Calculated properties

Within r²SCAN+rVV10, an adsorbed zinc cluster of 6 atoms on graphene (most stable of the structures adsorbed flat) is found to have a minimum intra-cluster Zn-Zn bond length of 2.55 Å, a shortest distance to a surface C atom of 3.25 Å, a cluster net charge from Bader analysis of 0.09 e, a total Hirshfeld spin moment of the cluster of 0.0 Bohr magnetons and a cluster–support adhesion energy, E_adh (gas-phase cluster fixed in the adsorbed geometry as reference, positive for binding) of 0.95 eV.
Within r²SCAN+rVV10, Zn cluster with 5 atoms on Al(111) (most stable of the structures adsorbed flat) is found to have a minimum intra-cluster Zn-Zn bond length of 2.55 Å, a shortest distance to a surface Al atom of 2.59 Å, a total Hirshfeld spin moment of the cluster of 0.0 Bohr magnetons and a cluster–support adhesion energy, E_adh (gas-phase cluster fixed in the adsorbed geometry as reference, positive for binding) of 5.90 eV.
a 2-atom Zn cluster on β-Si3N4(10-10) with 4.5 NH2 and 4.5 NH per nm² (lowest heaped or upright form) was studied in r²SCAN+rVV10, where its minimum intra-cluster Zn-Zn bond length equals 2.81 Å, its shortest distance to a surface H atom equals 2.82 Å, its cluster net charge from Bader analysis equals 0.02 e, its total Hirshfeld spin moment of the cluster equals 0.0 Bohr magnetons and its cluster–support adhesion energy, E_adh (gas-phase cluster fixed in the adsorbed geometry as reference, positive for binding) equals 0.39 eV.
Zn_6 cluster on α-cristobalite SiO2(101) functionalized with F at 4.9 per nm² (most stable of the structures adsorbed flat) was studied in r²SCAN+rVV10 (remark: the flat form isn't level), where its minimum intra-cluster Zn-Zn bond length equals 2.55 Å, its shortest distance to a surface F atom equals 3.17 Å, its cluster net charge from Bader analysis equals 0.15 e, its total Hirshfeld spin moment of the cluster equals 0.0 Bohr magnetons and its cluster–support adhesion energy, E_adh (gas-phase cluster fixed in the adsorbed geometry as reference, positive for binding) equals 0.56 eV.